Simulation summary

| crystal | space group | case | method | remark | result |
|---|---|---|---|---|---|
| NbO | Pm-3m, #221 | crystal structure from r2SCAN | r²SCAN + spin-orbit coupling + Boltzmann transport with a constant mean free path | the same calculation in r2SCAN missed its lab check; the mean Hall coefficient's sign depends on the scattering that is assumed | ordinary Hall coefficient R0 in the weak-field limit at 295 K (negative for electron-like carriers) -0.821 ×10⁻¹⁰ m³/C |
| Ba3Ge5 | Cmcm | r2SCAN structure, axes b < a < c | r²SCAN + spin-orbit coupling | - | average carrier speed at the Fermi level 3.58 ×10⁵ m/s |
| TiSi2 | Cmcm | randomly placed interstitial O atoms, 12.1 per 100 lattice sites, atoms at rest, averaged over directions | PBEsol + Kubo-Greenwood | not checked against measurements; a cell changed shape, which a film might not allow | residual electrical resistivity 165 μΩ·cm; residual resistivity per unit defect concentration 14 μΩ cm per % of sites |
| reaction Al(Me-amd)* → Al* + Me-amd* on Ru(10-11) | - | Me-amd: N,N'-dimethylacetamidinate | harmonic transition-state theory on RPBE//rev-vdW-DF2 | - | decadic logarithm of the forward rate coefficient in s⁻¹ at 200 °C 8.0; decadic logarithm of the forward rate coefficient in s⁻¹ at 300 °C 9.1; decadic logarithm of the forward rate coefficient in s⁻¹ at 400 °C 9.8; log10 of the reverse rate constant in s⁻¹ at 300 °C, per site at unit coverages 7.4 |